amorphous SiO₂ with a surface OH density of 4.1 nm⁻², band of the scissor of CH2 bonded to two C (mixed with the antisymmetric deformation of CH3 bonded to C; one mode per cell) at the reacting site after the step O-H* + O-Si(nPr)Cl2* → (O)2Si(nPr)Cl* + HCl (earlier: Si(nPr)Cl3 binds at O-H and loses Cl as HCl), cell area 1.5 nm² / PBEsol (remark: such values missed their lab check in r2SCAN+rVV10; one small patch, and a learned potential made the glass; the product may have lower forms) / harmonic vibrational frequency: 1415 cm-1